First-principles data

clean Pt(111) surface versus an a-SiO2 surface with 4.1 OH groups per nm², initial uptake of trichloro(cyclopentadienyl)hafnium with no inhibitor, precursor at 10 Pa
functional: transition-state theory on optB88-vdW//r2SCAN+rVV10 (no better than guessing on published processes)
remark: r2SCAN+rVV10 missed its lab check on sticking probabilities; first steps on ideal surfaces, not a film's selectivity; one patch of a glass that a learned potential made; the slab has a lower form; this approach missed its lab check on selectivity; uptake on Pt(111) may be too high; uptake on SiO2 may be too low
log10 of the uptake rate on Pt(111) over that on SiO2 (150 °C): 0.2
log10 of the uptake rate on Pt(111) over that on SiO2 (250 °C): 1.0
log10 of the uptake rate on Pt(111) over that on SiO2 (350 °C): 1.5